Computed values

Task: estimate the GGA-PBEsol result for VCr7C4O4 in Cm (remark: doubtful: the cells may be in different spin or electronic states, so their differences needn't come from the stated change).
Answer: density of electronic states g(E) within roughly 0.4 eV on either side of the Fermi level 0.518 states/eV per atom, spin polarization ratio near the Fermi energy -12.27 %, largest local spin magnetic moment μ$_{spin}$ 1.869 μ_B and energy relative to the composition-weighted average of V$_2$CO and Cr$_2$CO in their P63/mmc forms -61.08 meV per atom

Q: What does vdW-DF give for Cd5S4Se in R-3m?
A: The density of electronic states g(E) within roughly 0.2 eV on either side of the Fermi level is 0.081 states/eV per atom.

Q: What does r²SCAN+D3(BJ)-ATM give for a (0 1 0)-oriented surface of wolframite-type GaNbO$_4$ (5.6-Å-thick slab) (remark: doubtful: the cells may differ in a second way, such as a distortion that only some of them made, so their differences needn't come from the stated change)?
A: The surface formation energy is 0.80 J/m^2.

Q: What does GGA-PBEsol give for a neutral Ga-on-Ni antisite (next to 6 Al and 2 Ga) in Ni6GaAl5 in Cmmm (36-atom cell)?
A: The density of electronic states g(E) within roughly 0.4 eV on either side of the Fermi level is 0.383 states/eV per atom.

Q: What does HSE06+D3(BJ) give for the point defect Se$_\text{Te}$ (next to 1 Sn, 1 Ti and 1 Zr) in Zr$_2$TiSnTe$_8$ in P2/m (substituted fraction x = 1/16)?
A: The substitution energy is -0.57 eV.

Q: What does AM05 give for a (11-20)-oriented surface of ordered In$_{0.25}$Ga$_{0.75}$P$_{0.25}$As$_{0.75}$ in R3m (6.1-Å-thick slab)?
A: The calculated bandgap is 0.43 eV.

Q: What does PET-OMat-S (machine-learned potential) give for Ge substituting for As (7-fold site) in CaAs2 in Pnma (1 in 16)?
A: The substitution energy is 0.45 eV.

Q: What does r²SCAN give for a (3 1 1)-oriented surface of VPt$_3$ in Pm-3m (3.5-Å-thick slab)?
A: The density of electronic states g(E) within roughly 0.2 eV on either side of the Fermi level is 0.953 states/eV per atom, the spin polarization ratio near the Fermi energy is 45.56 % and the largest local spin magnetic moment μ$_{spin}$ is 2.070 μ_B.